1. Ga₃Al₄BN₈ (Cm), Sn_Ga (site 2 of 2), substitution level 1/12: r2SCAN M_tot per cell 1 μB, maximum local spin moment 0.121 μB
2. Nb4GaGe (P4/mcc), (101) surface, 8.0 Å film: r2SCAN γ_surf 2.24 J/m^2
3. Mg-Au-Sn compound MgAu₂Sn (P4/mmm), neutral Mg_Sn, periodic cell with 32 atoms: r2SCAN+rVV10+SOC D(E) averaged from about 0.4 eV below to about 0.4 eV above EF 0.310 states/eV per atom
4. ordered Hf₀.₅Zr₀.₂₅Ti₀.₂₅Se₂ (C2/m), ultrathin sheet, 3-layer-thick film: HSE06+D3 cleavage energy Ecl 0.27 J/m^2
5. BaSn₃O₄ (barium tin oxide) (P6̄2c): PBEsol K0 41 GPa
6. PdCrO₄ (palladium chromium oxide) (Cmmm): PBEsol (remark: without LO-TO splitting) highest Γ-point phonon frequency 671 cm⁻¹
7. Hf-Zr-Al compound HfZr₅Al₆ (C2/m), pair in the middle configuration: MACE-MPA-0 (machine-learned potential) binding energy Eb of the defect pair (negative for attraction) 0.005 eV
8. SrRuO3 (I4/mcm), Si substituting for O (6-fold site), 1 in 24: SevenNet-l3i5 (machine-learned potential) substitution energy 5.47 eV
9. Mn-Rh-Co compound Mn₄RhCo₃ (I4/mmm), (100) surface plane, film thickness 8.1 Å: BEEF-vdW net spin moment 2.33 μB/atom
10. ordered Mo₂As₂.₅P₀.₅ (Cm): LDA D(E) averaged from about 0.4 eV below to about 0.4 eV above EF 0.287 states/eV per atom
11. Na₃CoO₂ (sodium cobalt oxide) (P4₂/mnm), (100) surface plane, film thickness 13.9 Å: LDA E_vac − E_VBM 2.30 eV
12. Ta-Pd compound TaPd₂ (Immm), Pt_Pd, substitution level 1/18: HSE06 D(E) averaged from about 0.4 eV below to about 0.4 eV above EF 0.449 states/eV per atom
13. Ba2Sr2Zn3F14 (P3): r2SCAN mixing energy relative to Sr₄Zn₃F₁₄ and Ba₄Zn₃F₁₄ in the P6̄2m structure 3.197 meV per atom
14. ScNbAs (scandium niobium arsenide) (P4/nmm), Hf_Sc, substitution level 1/8: optB88-vdW D(E) averaged from about 0.4 eV below to about 0.4 eV above EF 0.591 states/eV per atom
15. distrontium copper trioxide (Immm): vdW-DF3-opt1 D(E) averaged from about 0.4 eV below to about 0.4 eV above EF 0.127 states/eV per atom
16. Sc₂Ag₂SnS₆ (scandium silver tin sulfide) (C2/m): PBEsol enthalpy of formation -1.01 eV per atom
17. VPdS₂ (vanadium palladium sulfide) (P6̄m2), neutral Vac_V, periodic cell with 36 atoms: r2SCAN D(E) averaged from about 0.4 eV below to about 0.4 eV above EF 0.536 states/eV per atom
18. rhombohedral elemental bismuth, Pb_Bi, substitution level 1/32: PBEsol (remark: doubtful) substitution energy 0.29 eV
19. ordered InP₀.₈Sb₀.₂ (Cm), neutral V_In (site 5 of 5), 30 atoms per supercell, pure elements as reference: PBEsol ΔEf 3.83 eV
20. bismuth selenide bromide, neutral V_Br in a sheet, 36 atoms per supercell, pure elements as reference: r2SCAN+rVV10 (remark: doubtful: it includes the strain energy of another functional's geometry) ΔEf 2.43 eV
21. UWN₄ (uranium tungsten nitride) (P4/mmm): HSEsol volume per atom 10.5 Å³ per atom
22. W₂MoCrN₄ (tungsten molybdenum chromium nitride) (P6̄m2): r2SCAN+rVV10 volume per atom 9.5 Å³ per atom
23. ordered Cs₀.₅Li₀.₅I (P4/nmm), (001) surface plane, film thickness 10.5 Å: r2SCAN E_vac − E_VBM 5.63 eV
24. double perovskite Ca₂ScSbO₆, (010) surface plane, film thickness 8.5 Å: HISS+SOC calculated Eg^dir 4.680 eV